Sr2FeZrO6 [P4/mmm]
functional: r²SCAN+U
average volume of strontium atoms by Bader partitioning: 16.4 Å^3
average volume of iron atoms by Bader partitioning: 7.0 Å^3
average volume of zirconium atoms by Bader partitioning: 9.4 Å^3
average volume of oxygen atoms by Bader partitioning: 13.3 Å^3

triclinic C16H20Cl2FeMnN6O2 [P-1, #2]
functional: r²SCAN+rVV10
per-atom electron population of the occupied O(2p) states: 5.0
normalized first moment of the occupied O 2p projected density of states about the VBM: -5.88 eV
per-atom electron population of the occupied N(2p) states: 3.0
normalized first moment of the occupied N 2p projected density of states about the VBM: -5.46 eV
per-atom electron population of the occupied H(1s) states: 0.6
normalized first moment of the occupied H 1s projected density of states about the VBM: -7.47 eV

TlHIF7 [P-1]
functional: DFT (r2SCAN)
hole DOS mass mdh: 5.6 m0
effective density of states in the valence band at 300 K: 3.3e+20 per cm³
energy separation between the two highest valence bands: 0.08 eV

rhombohedral Ta3ZnCa4N8 [R-3m, #166]
functional: DFT (r2SCAN)
mean atoms-in-molecules (AIM) charge on Ca: 1.40 e
mean atoms-in-molecules (AIM) charge on Zn: 1.16 e
mean atoms-in-molecules (AIM) charge on Ta: 2.50 e
mean atoms-in-molecules (AIM) charge on N: -1.78 e

La2RuRh3As4 [P-4m2]
functional: DFT (r2SCAN)
11 component of the elastic stiffness tensor in Voigt notation: 222 GPa
12 component of the elastic stiffness tensor in Voigt notation: 103 GPa
13 component of the elastic stiffness tensor in Voigt notation: 112 GPa
33 component of the elastic stiffness tensor in Voigt notation: 223 GPa
44 component of the elastic stiffness tensor in Voigt notation: 71.9 GPa
66 component of the elastic stiffness tensor in Voigt notation: 62.8 GPa

tetragonal RhMgCaGe2 [I-4m2, #119]
functional: DFT (r2SCAN)
intensity reflection coefficient at 450 nm: 45 %
intensity reflection coefficient at 550 nm: 39 %
intensity reflection coefficient at 633 nm: 40 %
intensity reflection coefficient at 650 nm: 41 %

TlAtBr2 [R-3m]
functional: r²SCAN + SOC
electronic band gap at the r2SCAN+SOC level: 1.00 eV

monoclinic VZnO3 [C2/c, #15]
functional: hybrid DFT (HSE06)
calculated electronic band gap: 1.88 eV